DFT results

## CdNa6I8 [Fm-3m], (210) face
r²SCAN results
surface energy: 0.18 J/m2

## Hf6O [R-3], (2-1-13) face
r²SCAN results
surface energy: 2.13 J/m2

## SnHf2Sc [P4/mmm], (113) face
r²SCAN results
surface energy: 1.59 J/m2

## Sc3AlO6 [R-3], (21-34) surface
r²SCAN results
surface energy: 1.51 J/m2

## ZnBe3Te4 [R3m], (11-20) surface
r²SCAN results
surface energy: 0.36 J/m2

## BaTe4O9 [C2/c], (10-1) face
r²SCAN results
remark: perhaps lowered by a distortion
surface energy: 0.43 J/m2

## NiSb2O4 [P4_2/mbc], (210) face
r²SCAN+U results
surface energy: 0.50 J/m2

## MgCdGe2P4 [I-4], (100) surface
r²SCAN+rVV10 results
surface energy: 1.01 J/m2